DFT results

## corundum (Al2O3), interstitial O (O_i), in the q = 0 charge state
r2SCAN results
Bader charge of O (mean over 2 atoms 2.4 Å from the defect's centre): -1.67 e
Bader charge of O (one atom 2.5 Å from the defect's centre): -1.67 e
Bader charge of Al (one atom 2.5 Å from the defect's centre): 2.51 e
Bader charge of O (mean over 2 atoms 2.6 Å from the defect's centre): -1.67 e
Bader charge of Al (one atom 2.7 Å from the defect's centre): 2.51 e
Bader charge of Al (one atom 2.8 Å from the defect's centre): 2.51 e

## loss of one O atom from adsorbed OC(O)C(O)O to the Cu(111) surface, leaving OC(O)CO* and O*
rev-vdW-DF2 results
remark: not checked against measurements
reaction energy (each species adsorbed separately): 0.93 eV

## gas-phase dissociative electron attachment e⁻ + nPrNH2 → CH3CH2CHNH2 + H⁻, parent molecule: propylamine
PBE0-D3(BJ)//ωB97X-D3(BJ) results
remark: not checked against measurements
thermochemical threshold energy at 0 K: 3.10 eV

## gas-phase reaction NH3 → NH2 + H
ωB97M(2)//PBE0-D3(BJ) results
remark: not checked against measurements
bond dissociation enthalpy at 298 K: 450.0 kJ/mol

## aqueous cleavage of the Ge-Ge bond of Ge(OGeH3)3-GeH3 (a cluster model of germanium under its native oxide) by water, associative reaction in pure water with 3 more waters included explicitly
ωB97M-V/SMD//B3LYP-D4 results
remark: this method missed its lab check
electronic energy of the product complex relative to the separated reactants: -33.3 kJ/mol

## loss of one H atom from adsorbed CH2OH to the Ni/Si-terminated NiSi(111) surface, leaving CHOH* and H*
harmonic transition-state theory on rev-vdW-DF2 results
remark: this method missed its lab check on barriers; the barrier may be too low, as DFT didn't follow the whole path
log10 of the forward rate constant in s⁻¹ (200 °C): 1.8
log10 of the forward rate constant in s⁻¹ (300 °C): 3.8
log10 of the forward rate constant in s⁻¹ (400 °C): 5.3
log10 of the backward rate constant in s⁻¹ (300 °C, per site at unit coverages): 4.0

## CH3CH(C)CH3 adsorbate on the Al/Ni-terminated NiAl(110) facet
rev-vdW-DF2 results
net Bader charge on the adsorbate: -1.31 e
work function change on adsorption (one adsorbate per 0.94 nm²): -0.43 eV
highest harmonic wavenumber of the adsorbate: 2998 cm-1

## O vacancy with 2 N in place of 2 O beside it near the interface of amorphous SiO2 on amorphous InGaZnO4, a-InGaZnO4 side of interface 1, d = 0.8 Å
r2SCAN results
remark: one site in one model; includes a wider rearrangement of the stack; an unsure charge correction; the same calculation in HSE06 missed its lab check
transition level above valence band of amorphous InGaZnO4 (+4/0): 0.89 eV

## hydrogen interstitial at the Σ5 (210)[001] symmetric tilt GB in RuAl (CsCl structure type), areal solute density 1/1.19 nm⁻²
RPBE results
remark: not checked against measurements
Rice-Wang change in the work of separation per solute atom (negative if embrittling) (solute left where the cleavage finds it): -0.61 eV

## diamond cubic Si (#227), substitutional As impurity next to a N interstitial (As_Si–N_i), charge +1, spin 1/2, about C1 symmetry, nucleus: Si with 4 Si at 2.36 to 2.45 Å, 5.67 Å from the atom with the most spin
HSE06 results
remark: this charge is never the stable one; the isotropic part lacks core polarization
isotropic ²⁹Si hyperfine coupling a: -87.8 MHz
axial ²⁹Si hyperfine coupling b (A∥ = a + 2b): -7.02 MHz

## an antiparallel bilayer of HfS2 in AbC AcB stacking, sites lettered from the bottom, anions in capitals, in an applied vertical field D/ε0, positive upward, atoms held fixed, steps are vacuum above minus below, without the applied field's own drop
rev-vdW-DF2 results
remark: not checked against measurements
electrostatic potential step at -2 V/nm: -1857.7 mV
electrostatic potential step at -1 V/nm: -905.2 mV
electrostatic potential step at -0.4 V/nm: -333.8 mV
electrostatic potential step at 0 V/nm: 47.2 mV
electrostatic potential step at 0.4 V/nm: 428.3 mV
electrostatic potential step at 1 V/nm: 999.8 mV

## InGaZnO4 (#10), Zn vacancy (V_Zn), ordered-cation model, N↑ − N↓ equivalent to 0 μB at q = 0 and 1 μB at q = -1, q = 0 not in its lowest-energy configuration but a metastable one
HISS results
remark: one charge is never the lowest (negative U); may be a broken-symmetry spin state; the carrier changes its orbital on the way; such barriers missed their lab check, and real ones can be far lower
Marcus capture barrier (hole capture at charge -1): 0.00 eV

## pristine W(110), C atom (bonded to 3 H and C) of intact adsorbed MeCHO, coverage 0.88 × 10¹⁴ cm⁻²
PBEsol ΔSCF on r2SCAN+rVV10 geometries results
remark: its lab check passed, but had no case like this
core-level C 1s binding energy (from the Fermi level, calibrated to one measured line): 284.75 eV

## O3(ads) → O2(ads) + O(ads) on Ir(111) at an O precoverage of 9.7 nm⁻², cell cross-section 1.03 nm^2
r2SCAN+rVV10//rev-vdW-DF2 results
remark: the same calculation in rev-vdW-DF2 missed its lab check on clean surfaces' barriers; the layer rearranges into a higher form than its reference, and a lower one may exist; it may split as it lands; the search may have missed a lower arrangement of the layer; the barrier may be too low, as DFT didn't follow the whole path
activation barrier from the adsorbed reactant: 0.08 eV

## Ti_3 adsorbed on pristine β-Si3N4(0001), lowest-energy configuration found, surface reaction allowed
rev-vdW-DF2 results
remark: the same calculation in r2SCAN+rVV10 missed its lab check; it reacts with the surface, and a lower structure may well be missing; the surface is metastable, as it has a lower form
binding energy per atom against isolated adatoms (positive if bound): -0.37 eV
energy per atom relative to the bulk metal: -1.00 eV
binding energy per atom against free atoms (positive if bound): 6.38 eV

## hydroxylated (101) surface of α-cristobalite SiO2, 4.9 OH nm⁻², all single silanols, reaction O-MoCl2(OH)2* + H2O → O-MoCl(OH)3* + HCl (co-reactant's ligand exchange; following O-H* + MoCl5 → O-MoCl4* + HCl and then O-MoCl4* + H2O → O-MoCl3(OH)* + HCl and then O-MoCl3(OH)* + H2O → O-MoCl2(OH)2* + HCl; the grafted Mo is bonded to one O of the surface), periodic surface cell, 1.63 nm²
transition-state theory on RPBE//r2SCAN+rVV10 results
remark: r2SCAN+rVV10 missed its lab check on barriers; a lower path may exist; other bonds change too; the products lie above the transition state
log10 of the rate of crossing the barrier in s⁻¹ (from the gas at 1 Torr, per free site, 100 °C): -2.7
log10 of the rate of crossing the barrier in s⁻¹ (from the gas at 1 Torr, per free site, 200 °C): -1.8
log10 of the rate of crossing the barrier in s⁻¹ (from the gas at 1 Torr, per free site, 300 °C): -1.3
log10 of the rate of crossing the barrier in s⁻¹ (from the gas at 1 Torr, per free site, 400 °C): -0.9
log10 of the rate constant of crossing the barrier in s⁻¹ (from the adsorbed state, 100 °C): 6.5

## ZrO2 in the tetragonal P42/nmc structure with Y replacing 12.5% of the cations, charge-balanced by vacancies on 3.12% of the O sites, epitaxially strained to the (111) plane of the polar phase at +2% biaxial strain, in its own lowest-energy orientation, single Zr28Y4O62 SQS
r2SCAN results
remark: the same calculation in r2SCAN+rVV10 missed its lab check; the tetragonal cell is distorted, and is tetragonal only on average; linear only in small fields
mean static permittivity (at fixed strain): 42.1
static permittivity normal to the film (at fixed strain, with its fourfold axis at about 55° to the film's normal): 30.0
lowest principal static permittivity (at fixed strain): 27.8
middle principal static permittivity (at fixed strain): 38.2
highest principal static permittivity (at fixed strain): 60.2

## vitreous HfSiO4, reaction Hf-O + HCl → Hf-Cl + H-O of one molecule with one Hf-O bond, for one 2.11 Å Hf–O linkage taken as typical, its attacked Hf having 6 bonds to O and its outgoing O having 1 to Si and 2 to Hf, at 92° and 135° to the linkage
PBE0-D3(BJ) on r2SCAN+rVV10 geometries results
remark: not checked against measurements; a learned potential made the glass; the search is unsure in glasses with a metal
energy of the molecule beside the bond before it reacts (relative to the free gas and the empty glass): 0.98 eV

## N on O's site in amorphous Ga-Zn oxide (Ga:Zn = 2:1), charge +1, as N bonded to an O, with O bonded to Ga at 1.88 Å, Ga at 2.15 Å, and N bonded to Ga at 1.91 Å, Zn at 2.01 Å, Ga at 2.05 Å
r2SCAN results
remark: a learned potential made the glass
O-N bond length: 1.541 Å
highest harmonic wavenumber of the defect's atoms, with the host held: 752 cm-1
Bader charge of that O: -0.92 e
Bader charge of that N: -0.91 e

## benzotriazole adsorbed on bare CoSi2(111), ending in a Si-Co-Si trilayer, coverage 0.91 per nm², intact
r2SCAN+rVV10 results
deformation energy of the surface: 0.39 eV
deformation energy of the adsorbate: 0.11 eV
interaction energy of the deformed adsorbate and surface: -2.03 eV
nonlocal dispersion term of the adsorption energy: -0.42 eV

## solid C11H23ClGeN2 (SMILES CC(C)[N]1C(C(C)(C)C)=[N+](C(C)C)[Ge-]1[Cl]), type: molecular crystal, space group: C2/c, Z (primitive): 4, model: ordered (actual crystal disordered)
r2SCAN-D4//rev-vdW-DF2 results
remark: the same calculation in rev-vdW-DF2 missed its lab check on differences between like compounds
static sublimation energy (no vibrations): 98.4 kJ/mol
sublimation enthalpy at 298 K (estimated as the static energy minus 2RT): 93.4 kJ/mol
D4 dispersion part of the static sublimation energy: 59.0 kJ/mol

## polar Pca2₁ HfO2 containing In on 6.25% of cation sites together with compensating O-site vacancies on 1.56% of O sites, (001) thin film under -2% epitaxial strain, equal biaxial, one Hf30In2O63 SQS supercell, single-domain, Cartesian 1 along the longest lattice vector of the polar cell, 3 along +P with fluorite as the zero of polarization
r2SCAN results
remark: not checked against measurements
elastic constant C11: 447 GPa
elastic constant C22: 417 GPa
elastic constant C33: 438 GPa
elastic constant C23: 155 GPa
elastic constant C13: 141 GPa
elastic constant C12: 196 GPa

## one Y atom on free-standing graphene with a divacancy whose 4 rim atoms are each terminated by one H
rev-vdW-DF2 on r2SCAN+rVV10 geometries results
remark: the same calculation in r2SCAN+rVV10 missed its lab check
binding energy (at its deepest site, against the free atom, positive if bound): 2.81 eV
energy relative to the free atom (at the transition state for passing through): -0.83 eV
energy relative to an adatom on the pristine sheet (at its deepest site): -1.11 eV
energy relative to an adatom on the pristine sheet (at the transition state for passing through): 0.86 eV

## bare, unpassivated (-111) surface of the monoclinic polymorph of HfO2, C atom (in C2H6N; bonded to 3 H and N; C-N 1.46 Å) of reacted SiMe2(NMe2)2 (split into C4H12NSi (on Hf and O) and C2H6N (on Hf)), coverage 0.76 × 10¹⁴ cm⁻²
HSE06 ΔSCF on r2SCAN+rVV10 geometries results
remark: its lab check passed, but had no case like this; other products may be lower
core-level C 1s binding energy (from the vacuum level of the adsorbate-free surface, calibrated to one measured line): 290.22 eV

## dissociative (e,2e) ionization of gas-phase SnH2(CF3) to CF3⁺ and neutral SnH2
B2GP-PLYP-D3(BJ)//ωB97X-D3(BJ) results
remark: not checked against measurements
thermochemical threshold energy at 0 K: 10.67 eV

## aqueous reaction H2O + H8O6Si4 (SMILES O[Si]1(O)O[SiH2]O[SiH2]O[SiH2]O1) → Si(OH)3(OSiH2OSiH2OSiH2OH), pure water as a continuum only, non-dissociated solutes at 1 mol/L
ωB97M-V/SMD//B3LYP-D4 results
remark: checked against only a few measurements
Gibbs energy of reaction at 25 °C: 27.7 kJ/mol
electronic energy of reaction: -7.5 kJ/mol

## single gas-phase pair of neutral Cs atoms, energies in the center-of-mass system, collision at zero impact parameter, lowest state found
scalar-relativistic PBE0 results
remark: not checked against measurements
distance of closest approach (at 1000 eV): 0.756 Å
distance of closest approach (at 3000 eV): 0.540 Å

## gaseous ZnEtPh, name: ethyl(phenyl)zinc
PBE0-D3(BJ)//ωB97X-D3(BJ) results
remark: not checked against measurements; the ion is at best metastable
adiabatic electron affinity: -0.19 eV
anion vertical detachment energy: 0.60 eV

## one Pd atom on suspended single-layer 1T-HfS2 with a closest-spaced pair of V_S, one per face
r2SCAN+rVV10 results
remark: not checked against measurements; leaving the opening costs more
barrier to pass through the sheet from where it lands: 1.38 eV

## MoH(cyclo[CCHCHCHCH])(CO)3 adsorbed on Mo(110)
r2SCAN+rVV10//rev-vdW-DF2 results
remark: the same calculation in rev-vdW-DF2 missed its lab check; some starts fell apart, so it may be short-lived
formation energy (against Mo(s), CH4(g), H2O(g) and H2(g)): 7.64 eV

## the aqueous cleavage of the Si-C bond of Si(OH)3-CH2SiH3 (a cluster model of SiC or SiCO) by OH⁻, 3 further explicit waters, etchant at 1 mol/L, associative path
DLPNO-CCSD(T)/CBS//B3LYP-D4 plus ωB97M-V/SMD solvation results
remark: this method missed its lab check; the change with temperature is unreliable
log10 of the Eyring rate per bond in s⁻¹ (80 °C, 1 mol/L of etchant): -2.2

## a-In-Ga-O (cation ratio In:Ga = 1:1), In atom (neighbours O at 2.08, 2.15, 2.16, 2.24, 2.25 and 2.31 Å; nearest metal In at 3.17 Å), pristine structure from quench run 3
HSE06 ΔSCF on r2SCAN geometries results
remark: not checked against measurements; a learned potential made the glass
core-level In 3d binding-energy shift (relative to its element's mean in the defect-free film): -0.12 eV